Calculated properties

compound	symmetry	case	functional	result
Mn5Co	P-62m, no. 189	(10-10) facet, film 3.7 angstroms in thickness	PET-OMat-S (machine-learned potential)	γ_surf 2.94 J/m^2
W2MoS4Te2	Cm	-	PET-OMat-S+D3(BJ) (machine-learned potential)	formation energy from the elements -0.68 eV atom⁻¹